First-principles data

| Compound | Space group | Method | Result | experimental value |
|---|---|---|---|---|
| TiFe3Ba4O12 | Cm | r2SCAN | calculated E_g^dir 0.86 eV | - |
| VCrKO6 | P-1 | HSE06 | calculated E_g^dir 3.32 eV | - |
| NaAuF4 | I4/mcm | PBE | calculated E_g^dir 2.14 eV | - |
| VBeCaN3 | P21 | HSE06 | calculated E_g^dir 2.98 eV; crystal density 3.51 g cm⁻³ | - |
| Mg2NaNSe | P4/mmm | r²SCANh | calculated E_g^dir 1.21 eV; crystal density 3.43 g cm⁻³; formation energy ΔE_cp relative to the most competing phases 232 meV per atom | - |
| Ga2Ca3N4 | C2/c | HSE06 | calculated E_g^dir 3.18 eV; crystal density 4.27 g cm⁻³; formation energy ΔE_cp relative to the most competing phases -38 meV per atom | density = 4.211 g/cm³ (α, monoclinic, X-ray density) |
| InK3Br4 | Pm-3m | HSE06 | calculated E_g^dir 2.51 eV | - |
| CaGeOsO5 | C2/c | r2SCAN | calculated E_g^dir 0.65 eV | - |
| Cu2NaRbO4 | P21/m | r²SCAN+rVV10 | calculated E_g^dir 1.42 eV | - |
| CrCs2Br4 | Cmce | PBE | calculated E_g^dir 0.68 eV | - |
| Cu2MgS2 | P-3m1 | HSEsol | calculated E_g^dir 2.24 eV; crystal density 4.71 g cm⁻³; formation energy ΔE_cp relative to the most competing phases 13 meV per atom | - |
| Mn2Cd3Mg3Te8 | Pmn21 | r²SCAN+rVV10 | calculated E_g^dir 2.07 eV | - |